Calculated properties

[revPBE] monoclinic FeNi [C2/m, monoclinic]: density of states within about 0.2 eV of the Fermi energy = 0.931 states/eV per atom, ⟨vF⟩ = 2.763 10⁵ m/s, spin polarisation of the electronic states near the Fermi level = -65.87 %, largest local magnetic moment (spin contribution) = 2.633 μ_B [expt.: Fe0.5Ni0.5 (alloy, Fm-3m): ordered moment 2.54 μB (single crystal, for Fe, 300 K, disordered, neutron scattering)]
[DFT (LDA)] orthorhombic Mo₂NbTaW₂ [Amm2, orthorhombic]: density of states within about 0.2 eV of the Fermi energy = 0.481 states/eV per atom
[revPBE] hexagonal HfN₂Zr(11-20) surface [P-6m2, hexagonal], 7.9 Å film: density of states within about 0.2 eV of the Fermi energy = 0.529 states/eV per atom
[DFT-PBEsol] Al3Ni2, (0001) film, about 10 Å thick, with In for the outermost Al: density of states within about 0.2 eV of the Fermi energy = 0.356 states/eV per atom
[DFT-PBE] orthorhombic Co₃Pd(1 0 0) surface [Imm2, orthorhombic], 5.1 Å film: density of states within about 0.2 eV of the Fermi energy = 1.214 states/eV per atom, spin polarisation of the electronic states near the Fermi level = -74.19 %, largest local magnetic moment (spin contribution) = 1.970 μ_B
[DFT-PBE] Fe, (001) film, about 13 Å thick, with Ta for the outermost Fe: density of states within about 0.2 eV of the Fermi energy = 1.030 states/eV per atom, spin polarisation of the electronic states near the Fermi level = 17.43 %, largest local magnetic moment (spin contribution) = 2.343 μ_B
[DFT (LDA)] B11 AgTi(1 0 0) surface, 10.1 Å film: density of states within about 0.2 eV of the Fermi energy = 0.793 states/eV per atom
[DFT (LDA)] cubic Pd(1 1 0) surface [Fm-3m, cubic], 4.1 Å film: density of states within about 0.2 eV of the Fermi energy = 2.746 states/eV per atom
[DFT-r2SCAN] Pd2GeSi [Pmc21], (010) surface, 12.5 Å film: density of states within about 0.2 eV of the Fermi energy = 0.401 states/eV per atom
[DFT-PBEsol] orthorhombic Mo₃W [Cmmm, orthorhombic]: density of states within about 0.2 eV of the Fermi energy = 0.600 states/eV per atom, ⟨vF⟩ = 7.241 10⁵ m/s
[DFT-PBE] rhombohedral CoPd(11-20) surface [R-3m, rhombohedral], 8.0 Å film: density of states within about 0.2 eV of the Fermi energy = 1.250 states/eV per atom, spin polarisation of the electronic states near the Fermi level = -77.24 %, largest local magnetic moment (spin contribution) = 2.108 μ_B
[DFT-r2SCAN] CoCuSi2, (010) film, about 11 Å thick (on the ordered crystal's own axes): density of states within about 0.2 eV of the Fermi energy = 0.469 states/eV per atom